At the DFT-HSE06 level, La substituting for Sr (next to 4 P and 3 Pt) in Sr4Pt3P in Pmm2 (1 in 16) shows a density of states within about 0.4 eV of the Fermi level of 0.275 states/eV per atom.

According to DFT-PBEsol, the Au2NbZn3 (101) surface in P4/mmm (8.3 Å film) has a surface energy of 1.49 J/m2.

According to DFT-HSE06, Zn_V (q = 0) in Ga3VZn3 in R-3m (28-atom cell) has a density of states within about 0.4 eV of the Fermi level of 0.230 states/eV per atom.

At the WC level, Mg3La3Pt2Pd in P-62m shows a density of states within about 0.2 eV of the Fermi level of 0.751 states/eV per atom.

At the DFT-r2SCAN level, Ag5Pt in C2/m shows a formation energy of -0.02 eV/atom.

At the DFT-PBEsol level, Sc3Co2RhPt6 in C2/m shows a formation energy of -0.81 eV/atom.

According to r2SCAN+rVV10, the (010) surface of TiCoNi4Al4 in Cm (8.1 Å film) has a surface energy of 2.10 J/m2.

At the rVV10 level, a neutral Te-on-Se antisite (site 3 of 4) in Zr3SSe4Te in P3m1 (36-atom cell) shows a density of states within about 0.4 eV of the Fermi level of 0.203 states/eV per atom.

At the TASK level, Se4SiSn2 in Cm shows a mean electron effective mass of 0.54 m_e.

According to DFT-r2SCAN, S_As (site 3 of 5) in Al3As5In3P in Pm (1 in 10) has a substitution energy of 0.17 eV.

At the DFT-HSE06 level, CoRu2Si3Ti3 in Amm2 (remark: doubtful: it includes the strain energy of another functional's geometry) shows a formation energy of -0.87 eV/atom.

At the DFT-PBEsol level, a neutral Au-on-Pd antisite in Pd4AuIn3 in P4/mmm (32-atom cell) shows a density of states within about 0.4 eV of the Fermi level of 0.360 states/eV per atom.